Computed values

* hole in corundum-structured Ga₂O₃ under strains of −2.5% and −2%: PBEsol with a tuned U polaron binding energy 0.394 eV, hopping barrier 0.367 eV, optical detrapping energy 1.96 eV
* V5Si2 (I4/mcm), no spin: r2SCAN mass density 5.42 g/cm3, cohesive energy 4.94 eV atom⁻¹, total DOS at the Fermi energy 0.639 per eV per atom
* CsY4In5 (P4/mmm), (001) surface: PBE surface energy per unit area 0.17 J m-2
* BaSr2Pt3 (Cmcm), (130) surface: r2SCAN+rVV10 surface energy per unit area 0.82 J m-2